Computed values

With LC-ωPBE-D3(BJ)/SMD//B3LYP-D4, we obtain for the aqueous Si(CH₂SiH₃)(OH)₂-CH₂SiH₃ + F⁻ reaction (Si-C cleavage, SiC or SiCO cluster model) (3 further explicit waters, etchant at 1 mol/L, associative path) (remark: this method missed its lab check) a largest free energy barrier at 25 °C measured from the reactants or any preceding minimum of 162.4 kJ/mol and a log10 of the reaction rate per bond in 1/s from the Eyring equation at 25 °C with 1 M etchant of -15.7.